Simulation summary

formula & symmetry & system & functional & result \\
\hline
Zr3ZnN & Cmcm & - & r²SCAN & volume 17.1 Å³/atom \\
HfZr$_4$N$_5$ & R$\bar{3}$m, #166 & - & r²SCAN & net magnetic moment 0.00 μB/atom \\
CrZr$_7$O$_{16}$ & P1, #1 & - & r²SCAN & density 5.65 g/cm³; energy above competing phases 49 meV/atom; cohesive energy 7.20 eV/atom \\
NdZrSb (001) & I4/mmm, #139 & - & r²SCAN & work function 2.34 eV \\
ScAsO3 & R3m & - & r²SCAN & volume 14.5 Å³/atom \\
NaPtCu & Imma, #74 & - & r2SCAN+rVV10 & formation energy -0.21 eV/atom \\
NbPt$_8$ (100) & I4/mmm, #139 & - & r²SCAN & surface energy 2.21 J/m2 \\
Ga$_3$AsTe$_2$Se & Cm, #8 & - & r2SCAN+rVV10 & volume 27.2 Å³/atom \\
Cu$_7$Si & Fm$\bar{3}$m, #225 & - & r2SCAN+rVV10 & density 8.63 g/cm³; energy above competing phases 11 meV/atom; cohesive energy 4.26 eV/atom; states at Fermi level 0.23 per eV per atom \\
Mg$_{23}$Al$_{30}$ & R$\bar{3}$, #148 & - & r²SCAN & shear modulus 21 GPa; Young's modulus 56 GPa \\
KZn4P3 & R-3m & neutral Zn vacancy, Zn-rich & r²SCAN & formation energy 0.79 eV \\
Ta$_{11}$Ir$_4$ & P4$_2$/mnm, #136 & - & GGA-PBEsol & mean energy of a set of vacancies 2.91 eV \\
K$_4$Na$_2$Si$_6$O$_{15}$ (100) & C2/c, #15 & - & r²SCAN & surface energy 0.73 J/m2 \\
Cu2AlBTe4 & I-4 & - & r²SCAN & theoretical band gap 1.28 eV \\
Mg$_{16}$TeS$_{15}$ & I$\bar{4}$3m, #217 & - & r²SCAN & largest longitudinal piezoelectric stress coefficient 0.33 C/m²; largest longitudinal piezoelectric strain coefficient 5.4 pC/N; largest longitudinal piezoelectric voltage coefficient 90.5 mV m/N; largest piezoelectric shear coefficient 9.3 pC/N; hydrostatic piezoelectric coefficient 0.0 pC/N; largest coupling of a longitudinal thickness vibration 1.9 % \\
Ni3Cu4Zn & P4/mmm & (100) surface, no spin & r²SCAN & surface energy 1.94 J/m2 \\
La2EuO3 & P-3m1 & (10-11) surface & r2SCAN+rVV10 & surface energy 1.12 J/m2 \\
Sr$_3$Ge$_2$B$_6$O$_{16}$ & P$\bar{1}$, #2 & - & r2SCAN+U ΔSCF, scaled to measurement & estimated energy of Eu²⁺'s lowest 4f-5d absorption 2.90 eV \\
Li$_2$GeF$_6$ & P4$_2$/mnm, #136 & - & r2SCAN+rVV10 & formation energy -3.01 eV/atom \\
Mn$_2$Pd$_5$Au$_5$ (311) & C2/m, #12 & - & r2SCAN+rVV10 & work function 4.97 eV \\
HfGeSe$_3$ & Pnma, #62 & neutral point defect v$_{\mathrm{Se}}$, Se-rich limit & r2SCAN+rVV10 & formation energy 2.82 eV \\
CuC$_2$N$_3$H$_2$ & P$\bar{1}$, #2 & - & r2SCAN+rVV10 & net magnetic moment 0.00 μB/atom \\
Sr3TiO5 & Pmmn & - & r²SCAN & formation energy -3.19 eV/atom \\
Cd$_{11}$Zn$_4$IrTe$_{16}$ & I$\bar{4}$2m, #121 & - & r2SCAN+rVV10 & bulk modulus 46 GPa \\